DFT results

## ordered Ga0.25Al0.75As0.5Sb0.5 [P-4m2], neutral Sb-on-Ga antisite (SbGa), 32-atom host supercell
DFT-HSE06 results
remark: doubtful: the run may have ended in a false, metastable or unconverged electronic or spin state
calculated E_LUMO − E_HOMO: 0.000 eV
net spin magnetic moment per cell: 0.261 μ_B
maximum local spin moment: 0.022 μ_B

## NaLa2TlSeS3 [Pm]
DFT-PBEsol results
harmonic average of the effective mass of holes over crystal directions: 0.360 m₀
shear modulus (VRH average): 21.44 GPa
Young's modulus E in the Hill approximation: 54.86 GPa
highest phonon frequency at q = 0 for the cell used in the calculation: 241.1 1/cm
mixing enthalpy with respect to P2/m NaLa2TlSe4 and P2/m NaLa2TlS4: 3.698 meV/atom
VRH Poisson's ratio: 0.280

## Ir5AuZn6 [Immm], neutral Au-on-Ir antisite (site 3 of 3), 24-atom cell, from the pure elements
SevenNet-l3i5 (machine-learned potential) results
defect formation enthalpy ΔHf: 0.39 eV

## TaNbMnRu3 [I4/mmm]
DFT-r2SCAN results
E_form: -0.38 eV/atom

## LaTeO4F [C2/m], (110) face, thickness t = 11.8 Å
HISS results
calculated electronic band gap: 6.17 eV

## Nb2VPd9 [P4/mmm], neutral Pd vacancy (Vac_{Pd}) (site 1 of 4), 24-atom host supercell
DFT-r2SCAN results
remark: doubtful
electronic DOS in a window of about ±0.4 eV centered on the Fermi energy: 0.662 states/eV per atom
spin polarization near the Fermi level: 27.00 %

## ordered Hf0.75Ti0.25Se2 [R-3m], 2D form, 1 monolayer
DFT (LDA) results
EA: 5.49 eV

## InAu5Sb2 [P21/m]
DFT-r2SCAN results
electronic DOS in a window of about ±0.4 eV centered on the Fermi energy: 0.337 states/eV per atom